CsGeF3 (R3m)
functional: a switching path (energies and Berry phases in r²SCAN)
ideal switching field: 62.9 MV/cm

SrZn(SCN)4 (C2)
functional: DFT-r2SCAN
remark: without LO-TO splitting
highest zone-center phonon: 2209 cm⁻¹

SrMg2Ag (Cmcm)
functional: r²SCAN, from the optical spectrum
plasma energy of the free electrons: 4.57 eV

hexagonal Al2 Li3 Mg3 Si1 (P-62m, hexagonal)
functional: DFT-r2SCAN
volume: 18.0 Å³ per atom

trigonal Eu2 F6 Sn1 (P-3m1, trigonal)
functional: r²SCAN+rVV10, calibrated
isomer shift of ¹¹⁹Sn: 4.60 mm/s

orthorhombic Sb1 Te2 Th1 (Amm2, orthorhombic)
functional: rev-vdW-DF2
density: 8.14 g/cm³
energy above competing phases: 72 meV/atom
states at Fermi level: 0.28 per eV per atom

monoclinic Cu3 In1 La2 P4 (Pm, monoclinic), temperature: 300
functional: PET-MAD, anharmonic (SCPH), static frequency at 300 K, on a structure that the potential relaxed and DFT didn't
static frequency of the lowest optical mode at Γ at 300 K by SCPH in a learned potential: 41 cm⁻¹

LiRuIn2 (Fm-3m), compare: mixture
functional: LDA against the same mixture
energy in LDA above the mixture of its competing phases: 34 meV per atom

tetragonal Cs2 Ir1 O8 Re1 (I-42m, tetragonal)
functional: DFT-r2SCAN
largest atomic moment: 0.56 μB
magnetisation: 0.00 T
lead of parallel spins over the best other order: -1 meV per magnetic atom

monoclinic Br4 I2 K2 Pd1 (C2/m, monoclinic)
functional: DFT-HSE06
calculated least direct gap: 1.01 eV

tetragonal Al1 Ga1 Mg1 Se4 (I-4, tetragonal)
functional: r²SCAN+rVV10
static dielectric constant: 8.1

AlAsO4 (I-4)
functional: DFT-r2SCAN
calculated band gap: 5.37 eV

Mg2NbN3 (Cc)
functional: r²SCAN+rVV10
formation energy: -1.28 eV per atom

LiPO3 (R-3)
functional: r²SCAN+rVV10
remark: without LO-TO splitting
highest zone-center phonon: 1279 cm⁻¹

tetragonal Au1 Nb1 Ti1 (P4/nmm, tetragonal)
functional: DFT-PBEsol
phonon-limited resistivity at 300 K along the best direction: 21.12 μΩ cm
ratio of the highest to the lowest resistivity by direction: 1.97
phonon-limited resistivity at 77 K by Ziman's formula: 3.69 μΩ cm
rise of the phonon-limited resistivity with temperature at 300 K: 0.37 % per K
Drude lifetime of the electrons at 300 K: 8.5 fs
plasma energy in PBEsol: 4.78 eV

tetragonal Si1 Ti1 Zr2 (I-4, tetragonal)
functional: DFT-PBE
volume: 19.3 Å³ per atom

AgPb2InS4 (P2/m)
functional: r²SCAN+rVV10
density: 7.01 g/cm³
cohesive energy: 3.58 eV/atom
states at Fermi level: 0.077 per eV per atom

tetragonal Be1 H1 Ni2 (I-4m2, tetragonal)
functional: DFT-r2SCAN
formation energy: -0.20 eV per atom

monoclinic Hf1 S3 (P21/m, monoclinic)
functional: r²SCAN+D3
volume: 20.4 Å³ per atom

hexagonal As1 Hg1 S3 W2 (P-6m2, hexagonal)
functional: HSE06 with spin-orbit coupling
spin splitting at the conduction edge in HSE06: 39 meV
band gap with spin-orbit coupling in HSE06: 0.86 eV
spin splitting at the valence edge in HSE06: 495 meV
excess of the least direct gap over the band gap with spin-orbit coupling in HSE06: 0.00 eV
valley splitting of the valence edge in HSE06: 495 meV

B2 YPd
functional: DFT-PBE
volume: 21.8 Å³ per atom

rhombohedral Ba2GeC3H2 (R-3m, rhombohedral)
functional: DFT-r2SCAN
density: 4.40 g/cm³
energy above competing phases: 27 meV/atom
cohesive energy: 4.83 eV/atom
states at Fermi level: 0.17 per eV per atom

cubic Cl3 Cu1 La3 (Pm-3m, cubic)
functional: DFT-r2SCAN
volume: 29.5 Å³ per atom

monoclinic Te4 Ti1 Zr1 (P2/m, monoclinic)
functional: r²SCAN+D4
magnetic moment: 0.00 μB per atom